Calculated properties

When gaseous GeHF (name: fluorogermylene) is calculated with G0W0@ωB97X-D3(BJ)//ωB97X-D3(BJ), the binding energy of occupied level 1 counted down from the HOMO, degenerate levels counted once is 10.0 eV, the binding energy of occupied level 2 counted down from the HOMO, degenerate levels counted once is 14.1 eV, the binding energy of occupied level 3 counted down from the HOMO, degenerate levels counted once is 14.6 eV, the binding energy of occupied level 4 counted down from the HOMO, degenerate levels counted once is 14.9 eV and the binding energy of occupied level 5 counted down from the HOMO, degenerate levels counted once is 18.2 eV.

When gaseous SnClI (name: chloroiodotin) is calculated with G0W0@ωB97X-D3(BJ)//ωB97X-D3(BJ), the binding energy of occupied level 1 counted down from the HOMO, degenerate levels counted once is 9.5 eV.

We ran G0W0@ωB97X-D3(BJ)//ωB97X-D3(BJ) on gaseous AuCl(C2H4) (name: chloro(ethylene)gold) (remark: not checked against measurements) and found that its binding energy of occupied level 1 counted down from the HOMO, degenerate levels counted once is 9.8 eV, its binding energy of occupied level 2 counted down from the HOMO, degenerate levels counted once is 10.0 eV, its binding energy of occupied level 3 counted down from the HOMO, degenerate levels counted once is 10.4 eV, its binding energy of occupied level 4 counted down from the HOMO, degenerate levels counted once is 11.4 eV, its binding energy of occupied level 5 counted down from the HOMO, degenerate levels counted once is 11.6 eV and its binding energy of occupied level 6 counted down from the HOMO, degenerate levels counted once is 11.9 eV.

When gaseous WCl5(OtBu) (name: (tert-butoxo)pentachlorotungsten) is calculated with G0W0@ωB97X-D3(BJ)//ωB97X-D3(BJ) (remark: not checked against measurements), the binding energy of occupied level 1 counted down from the HOMO, degenerate levels counted once is 10.6 eV, the binding energy of occupied level 2 counted down from the HOMO, degenerate levels counted once is 11.3 eV, the binding energy of occupied level 3 counted down from the HOMO, degenerate levels counted once is 11.5 eV, the binding energy of occupied level 4 counted down from the HOMO, degenerate levels counted once is 11.5 eV, the binding energy of occupied level 5 counted down from the HOMO, degenerate levels counted once is 11.6 eV and the binding energy of occupied level 6 counted down from the HOMO, degenerate levels counted once is 12.9 eV.

We ran G0W0@ωB97X-D3(BJ)//ωB97X-D3(BJ) on gaseous ZrCl4(py) (name: tetrachloro(pyridine)zirconium) (remark: not checked against measurements) and found that its binding energy of occupied level 1 counted down from the HOMO, degenerate levels counted once is 10.6 eV, its binding energy of occupied level 2 counted down from the HOMO, degenerate levels counted once is 10.9 eV, its binding energy of occupied level 3 counted down from the HOMO, degenerate levels counted once is 11.3 eV, its binding energy of occupied level 4 counted down from the HOMO, degenerate levels counted once is 11.4 eV, its binding energy of occupied level 5 counted down from the HOMO, degenerate levels counted once is 11.5 eV and its binding energy of occupied level 6 counted down from the HOMO, degenerate levels counted once is 11.9 eV.

When gaseous AlMeBr2 (name: dibromo(methyl)aluminium) is calculated with G0W0@ωB97X-D3(BJ)//ωB97X-D3(BJ), the binding energy of occupied level 1 counted down from the HOMO, degenerate levels counted once is 10.8 eV.

We ran G0W0@ωB97X-D3(BJ)//ωB97X-D3(BJ) on gaseous RuCl2(CO)3 (name: tricarbonyldichlororuthenium) (remark: not checked against measurements) and found that its binding energy of occupied level 1 counted down from the HOMO, degenerate levels counted once is 9.8 eV, its binding energy of occupied level 2 counted down from the HOMO, degenerate levels counted once is 10.0 eV, its binding energy of occupied level 3 counted down from the HOMO, degenerate levels counted once is 10.3 eV, its binding energy of occupied level 4 counted down from the HOMO, degenerate levels counted once is 10.6 eV, its binding energy of occupied level 5 counted down from the HOMO, degenerate levels counted once is 11.8 eV and its binding energy of occupied level 6 counted down from the HOMO, degenerate levels counted once is 12.0 eV.

We ran G0W0@ωB97X-D3(BJ)//ωB97X-D3(BJ) on gaseous Fe(CO)3(SMe2) (name: tricarbonyl(dimethyl sulfide)iron) (remark: not checked against measurements; a ground state's spin is unsure) and found that its binding energy of occupied level 1 counted down from the HOMO, degenerate levels counted once is 6.8 eV, its binding energy of occupied level 2 counted down from the HOMO, degenerate levels counted once is 7.1 eV, its binding energy of occupied level 3 counted down from the HOMO, degenerate levels counted once is 7.5 eV, its binding energy of occupied level 4 counted down from the HOMO, degenerate levels counted once is 7.9 eV, its binding energy of occupied level 5 counted down from the HOMO, degenerate levels counted once is 8.4 eV and its binding energy of occupied level 6 counted down from the HOMO, degenerate levels counted once is 10.5 eV.

We ran G0W0@ωB97X-D3(BJ)//ωB97X-D3(BJ) on gaseous SH(OiPr) (name: hydrido(isopropoxo)sulfur) and found that its binding energy of occupied level 1 counted down from the HOMO, degenerate levels counted once is 9.4 eV, its binding energy of occupied level 2 counted down from the HOMO, degenerate levels counted once is 10.7 eV, its binding energy of occupied level 3 counted down from the HOMO, degenerate levels counted once is 12.2 eV, its binding energy of occupied level 4 counted down from the HOMO, degenerate levels counted once is 12.8 eV, its binding energy of occupied level 5 counted down from the HOMO, degenerate levels counted once is 13.4 eV and its binding energy of occupied level 6 counted down from the HOMO, degenerate levels counted once is 13.9 eV.

When gaseous Sb(SH)2 (name: bis(sulfanyl)antimony) is calculated with G0W0@ωB97X-D3(BJ)//ωB97X-D3(BJ) (remark: not checked against measurements), the binding energy of occupied level 1 counted down from the HOMO, degenerate levels counted once is 7.5 eV, the binding energy of occupied level 2 counted down from the HOMO, degenerate levels counted once is 9.5 eV, the binding energy of occupied level 3 counted down from the HOMO, degenerate levels counted once is 9.9 eV, the binding energy of occupied level 4 counted down from the HOMO, degenerate levels counted once is 10.2 eV, the binding energy of occupied level 5 counted down from the HOMO, degenerate levels counted once is 10.5 eV and the binding energy of occupied level 6 counted down from the HOMO, degenerate levels counted once is 10.8 eV.

We ran G0W0@ωB97X-D3(BJ)//ωB97X-D3(BJ) on gaseous YBr2 (name: yttrium dibromide) (remark: not checked against measurements) and found that its binding energy of occupied level 1 counted down from the HOMO, degenerate levels counted once is 6.8 eV, its binding energy of occupied level 2 counted down from the HOMO, degenerate levels counted once is 10.8 eV, its binding energy of occupied level 3 counted down from the HOMO, degenerate levels counted once is 10.9 eV, its binding energy of occupied level 4 counted down from the HOMO, degenerate levels counted once is 11.2 eV, its binding energy of occupied level 5 counted down from the HOMO, degenerate levels counted once is 11.9 eV and its binding energy of occupied level 6 counted down from the HOMO, degenerate levels counted once is 23.2 eV.

When gaseous WCl5(OH) (name: pentachloro(hydroxo)tungsten) is calculated with G0W0@ωB97X-D3(BJ)//ωB97X-D3(BJ) (remark: not checked against measurements), the binding energy of occupied level 1 counted down from the HOMO, degenerate levels counted once is 11.1 eV, the binding energy of occupied level 2 counted down from the HOMO, degenerate levels counted once is 11.7 eV, the binding energy of occupied level 3 counted down from the HOMO, degenerate levels counted once is 12.0 eV, the binding energy of occupied level 4 counted down from the HOMO, degenerate levels counted once is 12.2 eV, the binding energy of occupied level 5 counted down from the HOMO, degenerate levels counted once is 12.6 eV and the binding energy of occupied level 6 counted down from the HOMO, degenerate levels counted once is 13.5 eV.

We ran G0W0@ωB97X-D3(BJ)//ωB97X-D3(BJ) on gaseous IrBr(CO) (name: bromo(carbonyl)iridium) (remark: not checked against measurements) and found that its binding energy of occupied level 1 counted down from the HOMO, degenerate levels counted once is 9.4 eV, its binding energy of occupied level 2 counted down from the HOMO, degenerate levels counted once is 9.6 eV, its binding energy of occupied level 3 counted down from the HOMO, degenerate levels counted once is 10.1 eV, its binding energy of occupied level 4 counted down from the HOMO, degenerate levels counted once is 10.9 eV, its binding energy of occupied level 5 counted down from the HOMO, degenerate levels counted once is 11.2 eV and its binding energy of occupied level 6 counted down from the HOMO, degenerate levels counted once is 11.4 eV.

We ran G0W0@ωB97X-D3(BJ)//ωB97X-D3(BJ) on gaseous ZnCl (name: zinc monochloride) (remark: not checked against measurements) and found that its binding energy of occupied level 1 counted down from the HOMO, degenerate levels counted once is 8.9 eV, its binding energy of occupied level 2 counted down from the HOMO, degenerate levels counted once is 11.3 eV, its binding energy of occupied level 3 counted down from the HOMO, degenerate levels counted once is 12.5 eV, its binding energy of occupied level 4 counted down from the HOMO, degenerate levels counted once is 13.1 eV, its binding energy of occupied level 5 counted down from the HOMO, degenerate levels counted once is 18.2 eV and its binding energy of occupied level 6 counted down from the HOMO, degenerate levels counted once is 24.1 eV.

We ran G0W0@ωB97X-D3(BJ)//ωB97X-D3(BJ) on gaseous SnH2(CO) (name: carbonyldihydridotin) and found that its binding energy of occupied level 1 counted down from the HOMO, degenerate levels counted once is 8.6 eV.

When gaseous AlCl3 (name: aluminium trichloride) is calculated with G0W0@ωB97X-D3(BJ)//ωB97X-D3(BJ), the binding energy of occupied level 1 counted down from the HOMO, degenerate levels counted once is 12.1 eV.